Calculated properties

## bimolecular gas-phase exchange PtCl₂(CO)₂ + SiF₄ → PtClF(CO)₂ + SiClF₃
transition-state theory with Eckart tunneling on r2SCAN-D4//ωB97X-D3(BJ) results
remark: not checked against measurements
log10 of the rate constant in cm³ molecule⁻¹ s⁻¹ (100 °C, high-pressure limit): -32.7
log10 of the rate constant in cm³ molecule⁻¹ s⁻¹ (200 °C, high-pressure limit): -28.9
log10 of the rate constant in cm³ molecule⁻¹ s⁻¹ (300 °C, high-pressure limit): -26.4
log10 of the rate constant in cm³ molecule⁻¹ s⁻¹ (400 °C, high-pressure limit): -24.6

## gas-phase abstraction Rh(EtCp)(CO)2 + O → Rh(cyclo[C(CHCH3)CHCHCHCH])(CO)2 + OH
transition-state theory with Eckart tunneling on ωB97M-V//ωB97X-D3(BJ) results
remark: not checked against measurements; overstated, as the saddle lies below the reactants
log10 of the rate constant in cm³ molecule⁻¹ s⁻¹ (100 °C, high-pressure limit): -9.3
log10 of the rate constant in cm³ molecule⁻¹ s⁻¹ (200 °C, high-pressure limit): -9.3
log10 of the rate constant in cm³ molecule⁻¹ s⁻¹ (300 °C, high-pressure limit): -9.6
log10 of the rate constant in cm³ molecule⁻¹ s⁻¹ (400 °C, high-pressure limit): -9.8

## protonolysis reaction Nb(CH₃)₃Cl₂(g) + HI(g) → Nb(CH₃)₃ClI(g) + HCl(g)
transition-state theory with Eckart tunneling on PBE0-D3(BJ)//ωB97X-D3(BJ) results
remark: the same calculation in ωB97M-V missed its lab check on rates
log10 of the rate constant in cm³ molecule⁻¹ s⁻¹ (100 °C, high-pressure limit): -20.4
log10 of the rate constant in cm³ molecule⁻¹ s⁻¹ (200 °C, high-pressure limit): -18.9
log10 of the rate constant in cm³ molecule⁻¹ s⁻¹ (300 °C, high-pressure limit): -17.9
log10 of the rate constant in cm³ molecule⁻¹ s⁻¹ (400 °C, high-pressure limit): -17.1

## protonolysis reaction SiF₃OH(g) + H₂O(g) → SiF₂(OH)₂(g) + HF(g)
transition-state theory with Eckart tunneling on PW6B95-D3(BJ)//ωB97X-D3(BJ) results
remark: the same calculation in ωB97M-V missed its lab check on rates
log10 of the rate constant in cm³ molecule⁻¹ s⁻¹ (100 °C, high-pressure limit): -27.1
log10 of the rate constant in cm³ molecule⁻¹ s⁻¹ (200 °C, high-pressure limit): -24.4
log10 of the rate constant in cm³ molecule⁻¹ s⁻¹ (300 °C, high-pressure limit): -22.6
log10 of the rate constant in cm³ molecule⁻¹ s⁻¹ (400 °C, high-pressure limit): -21.3

## gas-phase abstraction Ru(CH3)Cp(CO)2 + O → Ru(CH2)Cp(CO)2 + OH
transition-state theory with Eckart tunneling on PBE0-D3(BJ)//ωB97X-D3(BJ) results
remark: not checked against measurements; one step's saddle wasn't found in DFT
log10 of the rate constant in cm³ molecule⁻¹ s⁻¹ (100 °C, high-pressure limit): -9.6
log10 of the rate constant in cm³ molecule⁻¹ s⁻¹ (200 °C, high-pressure limit): -10.0
log10 of the rate constant in cm³ molecule⁻¹ s⁻¹ (300 °C, high-pressure limit): -10.3
log10 of the rate constant in cm³ molecule⁻¹ s⁻¹ (400 °C, high-pressure limit): -10.5

## bimolecular gas-phase exchange TiH₃Cl + SiH₄ → TiH₄ + SiH₃Cl
transition-state theory with Eckart tunneling on PW6B95-D3(BJ)//ωB97X-D3(BJ) results
remark: not checked against measurements
log10 of the rate constant in cm³ molecule⁻¹ s⁻¹ (100 °C, high-pressure limit): -27.7
log10 of the rate constant in cm³ molecule⁻¹ s⁻¹ (200 °C, high-pressure limit): -23.8
log10 of the rate constant in cm³ molecule⁻¹ s⁻¹ (300 °C, high-pressure limit): -21.3
log10 of the rate constant in cm³ molecule⁻¹ s⁻¹ (400 °C, high-pressure limit): -19.8

## protonolysis reaction RhCl₃(g) + HBr(g) → RhBrCl₂(g) + HCl(g)
transition-state theory with Eckart tunneling on PW6B95-D3(BJ)//ωB97X-D3(BJ) results
remark: the same calculation in ωB97M-V missed its lab check on rates; a ground state's spin is unsure; overstated, as the saddle lies below the reactants
log10 of the rate constant in cm³ molecule⁻¹ s⁻¹ (100 °C, high-pressure limit): -10.4
log10 of the rate constant in cm³ molecule⁻¹ s⁻¹ (200 °C, high-pressure limit): -10.9
log10 of the rate constant in cm³ molecule⁻¹ s⁻¹ (300 °C, high-pressure limit): -11.2
log10 of the rate constant in cm³ molecule⁻¹ s⁻¹ (400 °C, high-pressure limit): -11.5

## protonolysis reaction Mo(CH₂CHCH₂)₄(g) + HCl(g) → Mo(CH₂CHCH₂)₃Cl(g) + CH₃CHCH₂(g)
transition-state theory with Eckart tunneling on ωB97M-V//ωB97X-D3(BJ) results
remark: this method missed its lab check on rates
log10 of the rate constant in cm³ molecule⁻¹ s⁻¹ (100 °C, high-pressure limit): -25.0
log10 of the rate constant in cm³ molecule⁻¹ s⁻¹ (200 °C, high-pressure limit): -22.4
log10 of the rate constant in cm³ molecule⁻¹ s⁻¹ (300 °C, high-pressure limit): -20.7
log10 of the rate constant in cm³ molecule⁻¹ s⁻¹ (400 °C, high-pressure limit): -19.5

## gas-phase abstraction Rh(EtCp)(cod) + H → Rh(cyclo[CH2CH2CHCHCH2CHCHCH])(EtCp) + H2, cod: 1,5-cyclooctadiene
transition-state theory with Eckart tunneling on PW6B95-D3(BJ)//ωB97X-D3(BJ) results
remark: not checked against measurements
log10 of the rate constant in cm³ molecule⁻¹ s⁻¹ (100 °C, high-pressure limit): -11.5
log10 of the rate constant in cm³ molecule⁻¹ s⁻¹ (200 °C, high-pressure limit): -11.3
log10 of the rate constant in cm³ molecule⁻¹ s⁻¹ (300 °C, high-pressure limit): -11.2
log10 of the rate constant in cm³ molecule⁻¹ s⁻¹ (400 °C, high-pressure limit): -11.1

## bimolecular gas-phase exchange TaH₂Br₃ + AlH₃ → TaH₃Br₂ + AlH₂Br
transition-state theory with Eckart tunneling on ωB97M-V//ωB97X-D3(BJ) results
remark: not checked against measurements; in ωB97M-V at 300 °C it's limited by collisions, so only an upper bound; overstated, as the saddle lies below the reactants; the pair may be trapped as a complex
log10 of the rate constant in cm³ molecule⁻¹ s⁻¹ (100 °C, high-pressure limit): -9.4
log10 of the rate constant in cm³ molecule⁻¹ s⁻¹ (200 °C, high-pressure limit): -9.3
log10 of the rate constant in cm³ molecule⁻¹ s⁻¹ (300 °C, high-pressure limit): -9.3
log10 of the rate constant in cm³ molecule⁻¹ s⁻¹ (400 °C, high-pressure limit): -9.3

## the gas-phase protolysis TaBr3Cl2 + HCl → TaBr2Cl3 + HBr
transition-state theory with Eckart tunneling on ωB97M-V//ωB97X-D3(BJ) results
remark: this method missed its lab check on rates
log10 of the rate constant in cm³ molecule⁻¹ s⁻¹ (100 °C, high-pressure limit): -16.1
log10 of the rate constant in cm³ molecule⁻¹ s⁻¹ (200 °C, high-pressure limit): -15.5
log10 of the rate constant in cm³ molecule⁻¹ s⁻¹ (300 °C, high-pressure limit): -15.0
log10 of the rate constant in cm³ molecule⁻¹ s⁻¹ (400 °C, high-pressure limit): -14.6

## gas-phase protolysis MoCp2Cl2 + CH3OH → Mo(CH3O)CpCl2 + CpH
transition-state theory with Eckart tunneling on PBE0-D3(BJ)//ωB97X-D3(BJ) results
remark: the same calculation in ωB97M-V missed its lab check on rates; needs a change of spin, so may be far slower; another path, which needs no crossing of spins, may set the rate
log10 of the rate constant in cm³ molecule⁻¹ s⁻¹ (100 °C, triplet path, high-pressure limit): -26.4
log10 of the rate constant in cm³ molecule⁻¹ s⁻¹ (200 °C, triplet path, high-pressure limit): -23.9
log10 of the rate constant in cm³ molecule⁻¹ s⁻¹ (300 °C, triplet path, high-pressure limit): -22.2
log10 of the rate constant in cm³ molecule⁻¹ s⁻¹ (400 °C, triplet path, high-pressure limit): -20.9